rev-vdW-DF2 gives Zn(Me-amd)(C2H5)(ads) → Zn(Me-amd)(ads) + C2H5(ads) on Ni(111) (Me-amd: N,N'-dimethylacetamidinate) (remark: this method missed its lab check; only an estimate, as no saddle converged) an energy barrier for the surface reaction from the adsorbed initial state of 0.57 eV and a transition-state energy referenced to the vapour-phase reactant of -1.96 eV.

HISS gives a Si vacancy near the interface of HfO2/SiO2 on Si0.75Ge0.25(001) pseudomorphically strained to Si (7.3 Å into the Si0.75Ge0.25 from interface 4, the lower (001) face of Si0.75Ge0.25 against SiO2, at a site bonded to 1 Ge + 3 Si, Fermi level at the VBM of Si0.75Ge0.25, against Si) (remark: one site in one model; a nearby site is lower; a lower state of another sort isn't counted; includes a wider rearrangement of the stack; not checked against measurements) a formation energy (q = 0) of 4.10 eV.

r2SCAN on r2SCAN+rVV10 geometries predicts that a surface Ge atom (bonded to 3 Ge, and to C of the adsorbate; 0.7 Å below the adsorbate-free surface's top heavy atom) beside reacted W(CO)6 (split into C5O5W (on Ge) and CO (on Ge)) on bare Ge(100), with buckled dimers (p(2×2)) (coverage 0.78 per nm²) (remark: other products may be lower) has a ground-state Bader charge of Ge of 0.21 e and a Bader charge on core-ionised Ge, counting the hole's positive charge of 0.10 e.

r2SCAN+rVV10 predicts that the ligand transfer F* + HI → I* + HF, which hands I to a top Si atom (originally bonded to 3 O and 1 F) on amorphous SiO2 with 4.1×10¹⁴ F atoms/cm² (in-plane supercell area: 1.45 nm2) (remark: not checked against measurements; one patch of a glass that a learned potential made; the surface is metastable, as it has a lower form) has an adsorption energy before reaction (negative if bound) of -0.30 eV, a reaction energy from the separated reactants to the separated products of 0.81 eV, an energy of the adsorbed products relative to the separated reactants, before desorption of 0.59 eV and a desorption energy of the product molecule of 0.22 eV.

r2SCAN on r2SCAN+rVV10 geometries predicts that a Cl atom (bonded to Si, and to Al of the surface; one of 2 alike) of intact adsorbed SiH2Cl2 on AlN(0001) with 3/4 ML of F (1 ML = one per top-layer Al atom) (adsorbate coverage of 1.00 per nm²) (remark: the slab has an unscreened polarization field; at best metastable, as a reacted form is lower; a bond of the surface opens) has a ground-state Bader charge of Cl of -0.74 e, a Bader charge on core-ionised Cl, counting the hole's positive charge of -0.03 e and a screening electrons gained by the adsorbate with the core hole (Bader count, which overstates charge transfer) of 0.16.

r2SCAN+rVV10 gives the reaction Si-C + H2S → Si-SH + H-C of one molecule with one Si-C bond in amorphous silicon oxycarbide with 9% C and no H (modelled as Si42C10O64) (at one 1.93 Å bond picked as typical, with the attacked Si bonded to 2 O and 2 C, and the leaving C to 4 Si at angles of 108°, 111° and 127° to the bond, with the molecule beside it, before it reacts) (remark: the glass is a bond-switching model) a Si(attacked)–C(leaving) distance of 1.93 angstrom, a distance between the attacked Si and the S of the molecule of 6.14 angstrom, a distance between the S of the molecule and the transferred H of 1.34 angstrom and a leaving C–transferred H separation of 6.97 angstrom.

r2SCAN+rVV10 gives the reaction Al-O + H2 → Al-H + H-O of one molecule with one Al-O bond in amorphous Al3O3N (at one 1.78 Å bond picked for a low product, with the attacked Al bonded to 4 O and 1 N, and the leaving O to 3 Al at angles of 131° and 134° to the bond, at the transition state) (remark: a learned potential made the glass; other bonds change too; the attacked bond doesn't fully break) an Al(attacked)–O(leaving) distance of 1.91 angstrom, an interatomic distance from the attacked Al center to the attacking H of the reacting molecule of 2.07 angstrom, a distance between the attacking H of the molecule and the transferred H of 1.40 angstrom and a leaving O–transferred H separation of 1.00 angstrom.

r2SCAN meta-GGA gives Fe on Al's site in Ti2AlN in P63/mmc (remark: not checked against measurements) a solution energy of Fe relative to bulk Fe and bulk Al of 1.34 eV.

PBEsol (partly with r2SCAN force constants) + T-matrix predicts that Mo on B's site in zinc-blende BP in F-43m (charge -1) (remark: not checked against measurements; from a small supercell, whose images affect the defect strongly) has a lowest phonon scattering resonance frequency (sharp or broad) from phase-shift analysis of 3.6 THz.

r2SCAN meta-GGA predicts that a Ga atom (bonded to 5 O; to 4 O without the defect; 3.66 Å from the defect) at an O vacancy holding two H (charge +2; as one H on metal and a hydroxyl; the missing O was bonded to 3 Ga; nearest metals Ga at 1.7 Å, Ga at 2.1 Å, Ga at 2.9 Å, Ga at 3.3 Å and Ga at 3.4 Å) in amorphous Ga2O3 (a-Ga2O3) (remark: not checked against measurements; a learned potential made the glass; without the cell's charged background, about 0.2 eV higher per unit of positive charge; with the core hole its sign may differ) has a Ga 1s binding energy shift in the initial-state approximation, relative to the Ga mean in the pristine film of 0.26 eV and an initial-state contribution to the Ga 1s binding energy shift, referenced to the same atom with no defect present of 0.12 eV.

harmonic transition-state theory on optB88-vdW//rev-vdW-DF2 gives the reaction CH3OH* → CH2OH* + H* on Ir(111) precovered with 7.8 Cl per nm² (1.03 nm² cell) (remark: the same calculation in rev-vdW-DF2 missed its lab check on clean surfaces' barriers; the barrier may be too high, as the path starts above the reactants' lowest state; the layer rearranges into a higher form than its reference, and a lower one may exist; the search may have missed a lower arrangement of the layer) a log10 of the reactive sticking probability at 300 °C, assuming no blocking by the layer of -7.6.

LDA on PBEsol geometries predicts that B randomly substituted for N in zirconium mononitride (ZrN) in Fm-3m (concentration 24% on the nitrogen sublattice, 12.0 per 100 sites overall) has an electronic density of states at the Fermi energy, N(EF) of 0.30 states/(eV atom).